1. melt-quenched amorphous GeTeSe8: r2SCAN+rVV10 (remark: a learned potential made the glass; this method failed its lab check; its conductivities tend to be low) κ at 300 K in the Allen-Feldman model 0.128 W m-1 K-1, coefficient of thermal diffusivity at 300 K 0.103 mm²/s
2. melt-quenched amorphous Se-Ge (15 at.% Ge, balance Se): r2SCAN+rVV10 (remark: a learned potential made the glass; this method failed its lab check; its conductivities tend to be low) κ at 300 K in the Allen-Feldman model 0.131 W m-1 K-1, coefficient of thermal diffusivity at 300 K 0.102 mm²/s
3. melt-quenched amorphous tantalum niobium zirconium oxide (Nb/(Ta+Nb+Zr) = 0.33, Zr/(Ta+Nb+Zr) = 0.07): r2SCAN+rVV10 (remark: a learned potential made the glass; this method failed its lab check; its conductivities tend to be low) κ at 300 K in the Allen-Feldman model 0.678 W m-1 K-1, coefficient of thermal diffusivity at 300 K 0.318 mm²/s
4. amorphous Si60Al23Ca17 oxynitride with 59% N: r2SCAN+rVV10 (remark: a learned potential made the glass; this method failed its lab check; its conductivities tend to be low) κ at 300 K in the Allen-Feldman model 1.11 W m-1 K-1, coefficient of thermal diffusivity at 300 K 0.526 mm²/s
5. melt-quenched amorphous Se-Ge-As (35 at.% Ge and 17 at.% As, balance Se): r2SCAN+rVV10 (remark: a learned potential made the glass; this method failed its lab check; its conductivities tend to be low) κ at 300 K in the Allen-Feldman model 0.181 W m-1 K-1, coefficient of thermal diffusivity at 300 K 0.128 mm²/s
6. melt-quenched amorphous Si0.455C0.545:H (23 at.% H, 2.383 g/cc): r2SCAN+rVV10 (remark: a learned potential made the glass; this method failed its lab check; its conductivities tend to be low) κ at 300 K in the Allen-Feldman model 1.04 W m-1 K-1, coefficient of thermal diffusivity at 300 K 0.530 mm²/s
7. melt-quenched amorphous SiCaON (29.3 at.% Si, 13.2 at.% Ca, 28.7 at.% O and 28.7 at.% N): r2SCAN+rVV10 (remark: a learned potential made the glass; this method failed its lab check; its conductivities tend to be low) κ at 300 K in the Allen-Feldman model 0.966 W m-1 K-1, coefficient of thermal diffusivity at 300 K 0.479 mm²/s
8. melt-quenched amorphous tantalum zirconium niobium oxide (Zr/(Ta+Zr+Nb) = 0.23, Nb/(Ta+Zr+Nb) = 0.05): r2SCAN+rVV10 (remark: a learned potential made the glass; this method failed its lab check; its conductivities tend to be low) κ at 300 K in the Allen-Feldman model 0.696 W m-1 K-1, coefficient of thermal diffusivity at 300 K 0.315 mm²/s